V2Co3Ir3 [Pmmm] was studied in r2SCAN meta-GGA, where its ωp equals 3.76 eV, its vF,rms equals 3.90 ×10⁵ m/s, its ρλ equals 14.5 ×10⁻¹⁶ Ω m², its minimum plasma energy ħω_p equals 2.87 eV, its maximum plasma energy ħω_p equals 4.22 eV and its product of resistivity and electron mean free path along the most favourable axis equals 10.9 ×10⁻¹⁶ Ω m².

La3FeBi [R3m] was studied in r2SCAN+rVV10, where its ωp equals 4.43 eV, its vF,rms equals 5.38 ×10⁵ m/s, its ρλ equals 13.8 ×10⁻¹⁶ Ω m², its minimum plasma energy ħω_p equals 4.42 eV, its maximum plasma energy ħω_p equals 4.44 eV and its product of resistivity and electron mean free path along the most favourable axis equals 13.7 ×10⁻¹⁶ Ω m².

MgAu12Al6 [R-3] was studied in r2SCAN meta-GGA, where its ωp equals 4.64 eV, its vF,rms equals 7.28 ×10⁵ m/s, its ρλ equals 17.8 ×10⁻¹⁶ Ω m², its minimum plasma energy ħω_p equals 4.40 eV, its maximum plasma energy ħω_p equals 5.09 eV and its product of resistivity and electron mean free path along the most favourable axis equals 15.3 ×10⁻¹⁶ Ω m².

ZnIn6Bi [C2/m] was studied in r2SCAN meta-GGA, where its ωp equals 7.35 eV, its vF,rms equals 11.2 ×10⁵ m/s, its ρλ equals 10.8 ×10⁻¹⁶ Ω m², its minimum plasma energy ħω_p equals 6.81 eV, its maximum plasma energy ħω_p equals 7.64 eV and its product of resistivity and electron mean free path along the most favourable axis equals 9.89 ×10⁻¹⁶ Ω m².

Ba2CuAgP2 [P-6m2] was studied in r2SCAN+rVV10, where its ωp equals 0.45 eV, its vF,rms equals 2.52 ×10⁵ m/s, its ρλ equals 678 ×10⁻¹⁶ Ω m², its minimum plasma energy ħω_p equals 0.28 eV, its maximum plasma energy ħω_p equals 0.51 eV and its product of resistivity and electron mean free path along the most favourable axis equals 550 ×10⁻¹⁶ Ω m².

Yb2V2O7 [Fd-3m] was studied in r2SCAN+U, where its ωp equals 0.36 eV, its vF,rms equals 0.38 ×10⁵ m/s, its ρλ equals 170 ×10⁻¹⁶ Ω m² and its current spin polarisation P equals 100 %.

Within r2SCAN meta-GGA, Sc4O [Cmce] is found to have an ωp of 2.17 eV, a vF,rms of 2.10 ×10⁵ m/s, a ρλ of 23.4 ×10⁻¹⁶ Ω m², a minimum plasma energy ħω_p of 1.74 eV, a maximum plasma energy ħω_p of 2.51 eV and a product of resistivity and electron mean free path along the most favourable axis of 16.6 ×10⁻¹⁶ Ω m².

SrZn2AlGe [Imm2] was studied in r2SCAN meta-GGA, where its ωp equals 4.65 eV, its vF,rms equals 8.57 ×10⁵ m/s, its ρλ equals 20.7 ×10⁻¹⁶ Ω m², its minimum plasma energy ħω_p equals 2.63 eV, its maximum plasma energy ħω_p equals 5.46 eV and its product of resistivity and electron mean free path along the most favourable axis equals 15.5 ×10⁻¹⁶ Ω m².

ScCoPtGa [F-43m] was studied in r2SCAN meta-GGA, where its ωp equals 4.18 eV, its vF,rms equals 6.25 ×10⁵ m/s and its ρλ equals 17.9 ×10⁻¹⁶ Ω m².

Pd2In2Bi [P4/mbm] was studied in r2SCAN meta-GGA, where its ωp equals 5.95 eV, its vF,rms equals 8.90 ×10⁵ m/s, its ρλ equals 13.5 ×10⁻¹⁶ Ω m², its minimum plasma energy ħω_p equals 5.71 eV, its maximum plasma energy ħω_p equals 6.41 eV and its product of resistivity and electron mean free path along the most favourable axis equals 12.0 ×10⁻¹⁶ Ω m².

ZrPdCuAl [P63mc] was studied in r2SCAN meta-GGA, where its ωp equals 3.39 eV, its vF,rms equals 3.21 ×10⁵ m/s, its ρλ equals 15.8 ×10⁻¹⁶ Ω m², its minimum plasma energy ħω_p equals 2.51 eV, its maximum plasma energy ħω_p equals 3.75 eV and its product of resistivity and electron mean free path along the most favourable axis equals 13.7 ×10⁻¹⁶ Ω m².

Zr3Ru4Zn [P4/mmm] was studied in r2SCAN meta-GGA, where its ωp equals 4.92 eV, its vF,rms equals 6.23 ×10⁵ m/s, its ρλ equals 13.4 ×10⁻¹⁶ Ω m², its minimum plasma energy ħω_p equals 4.33 eV, its maximum plasma energy ħω_p equals 5.19 eV and its product of resistivity and electron mean free path along the most favourable axis equals 12.1 ×10⁻¹⁶ Ω m².

Within r2SCAN meta-GGA, ZrPtAl [Pnma] is found to have an ωp of 3.52 eV, a vF,rms of 4.07 ×10⁵ m/s, a ρλ of 17.0 ×10⁻¹⁶ Ω m², a minimum plasma energy ħω_p of 2.71 eV, a maximum plasma energy ħω_p of 4.65 eV and a product of resistivity and electron mean free path along the most favourable axis of 9.81 ×10⁻¹⁶ Ω m².

Sc3PtGa3Ge2 [P-62m] was studied in r2SCAN meta-GGA, where its ωp equals 3.18 eV, its vF,rms equals 3.53 ×10⁵ m/s, its ρλ equals 19.4 ×10⁻¹⁶ Ω m², its minimum plasma energy ħω_p equals 2.87 eV, its maximum plasma energy ħω_p equals 3.32 eV and its product of resistivity and electron mean free path along the most favourable axis equals 18.3 ×10⁻¹⁶ Ω m².

Within r2SCAN meta-GGA, LaMg5Ni2 [Immm] is found to have an ωp of 4.67 eV, a vF,rms of 5.25 ×10⁵ m/s, a ρλ of 13.0 ×10⁻¹⁶ Ω m², a minimum plasma energy ħω_p of 4.19 eV, a maximum plasma energy ħω_p of 5.03 eV and a product of resistivity and electron mean free path along the most favourable axis of 10.9 ×10⁻¹⁶ Ω m².

Within r2SCAN meta-GGA, ZrTi2 [Cmcm] is found to have an ωp of 3.42 eV, a vF,rms of 2.72 ×10⁵ m/s, a ρλ of 13.6 ×10⁻¹⁶ Ω m², a minimum plasma energy ħω_p of 2.33 eV, a maximum plasma energy ħω_p of 4.01 eV and a product of resistivity and electron mean free path along the most favourable axis of 10.6 ×10⁻¹⁶ Ω m².

La6NiAg [I4/mmm] was studied in r2SCAN meta-GGA, where its ωp equals 2.68 eV, its vF,rms equals 2.65 ×10⁵ m/s, its ρλ equals 20.2 ×10⁻¹⁶ Ω m², its minimum plasma energy ħω_p equals 1.46 eV, its maximum plasma energy ħω_p equals 3.11 eV and its product of resistivity and electron mean free path along the most favourable axis equals 15.5 ×10⁻¹⁶ Ω m².

Within r2SCAN meta-GGA, Ba2In4Ga3Ge [P-4m2] is found to have an ωp of 4.27 eV, a vF,rms of 8.63 ×10⁵ m/s, a ρλ of 25.1 ×10⁻¹⁶ Ω m², a minimum plasma energy ħω_p of 2.04 eV, a maximum plasma energy ħω_p of 5.02 eV and a product of resistivity and electron mean free path along the most favourable axis of 18.6 ×10⁻¹⁶ Ω m².

Within r2SCAN meta-GGA, YAu2Sn2 [P21/m] is found to have an ωp of 3.69 eV, a vF,rms of 6.60 ×10⁵ m/s, a ρλ of 25.8 ×10⁻¹⁶ Ω m², a minimum plasma energy ħω_p of 2.35 eV, a maximum plasma energy ħω_p of 4.83 eV and a product of resistivity and electron mean free path along the most favourable axis of 15.6 ×10⁻¹⁶ Ω m².

Within r2SCAN meta-GGA, Ta2CoAs [Amm2] is found to have an ωp of 2.82 eV, a vF,rms of 2.98 ×10⁵ m/s, a ρλ of 19.7 ×10⁻¹⁶ Ω m², a minimum plasma energy ħω_p of 2.35 eV, a maximum plasma energy ħω_p of 3.47 eV and a product of resistivity and electron mean free path along the most favourable axis of 13.3 ×10⁻¹⁶ Ω m².

Within r2SCAN meta-GGA, Ti2FeIr2AgAl2 [P-4m2] is found to have an ωp of 3.46 eV, a vF,rms of 3.91 ×10⁵ m/s, a ρλ of 16.8 ×10⁻¹⁶ Ω m², a minimum plasma energy ħω_p of 3.41 eV, a maximum plasma energy ħω_p of 3.57 eV and a product of resistivity and electron mean free path along the most favourable axis of 15.8 ×10⁻¹⁶ Ω m².

Ca12PdZn6 [Im-3] was studied in r2SCAN meta-GGA, where its ωp equals 2.43 eV, its vF,rms equals 2.79 ×10⁵ m/s and its ρλ equals 26.0 ×10⁻¹⁶ Ω m².

La4SnAs2 [I-42d] was studied in r2SCAN+rVV10, where its ωp equals 1.83 eV, its vF,rms equals 2.05 ×10⁵ m/s, its ρλ equals 32.5 ×10⁻¹⁶ Ω m², its minimum plasma energy ħω_p equals 1.69 eV, its maximum plasma energy ħω_p equals 2.07 eV and its product of resistivity and electron mean free path along the most favourable axis equals 26.6 ×10⁻¹⁶ Ω m².

Within r2SCAN meta-GGA, Y3Si2 [Immm] is found to have an ωp of 2.40 eV, a vF,rms of 2.95 ×10⁵ m/s, a ρλ of 27.8 ×10⁻¹⁶ Ω m², a minimum plasma energy ħω_p of 1.84 eV, a maximum plasma energy ħω_p of 2.77 eV and a product of resistivity and electron mean free path along the most favourable axis of 23.6 ×10⁻¹⁶ Ω m².